Within r2SCAN+rVV10, the removal of one surface atom as SiH4(g) on 4H-SiC(000-1), with one H on each top C atom, after adsorbing 6.1 H per nm² (0.98 nm² cell) (remark: not checked against measurements; a rebuilt layer, which a real surface needn't reach; an upper bound; on the hexagonally stacked one of this polytype's two terraces) is found to have a lowest-energy removal cost among the sites examined, any ligands taken off the surface of 4.03 eV.
Within RPBE//r2SCAN+rVV10, the removal of one surface atom as GeCl4(g) on H-passivated Ge(111) (one H per top Ge atom) in which 4.8 H/nm² have been swapped for Cl (1.25 nm² surface cell) (remark: not checked against measurements; an upper bound) is found to have a lowest-energy removal cost among the sites examined, any ligands taken off the surface of 3.24 eV.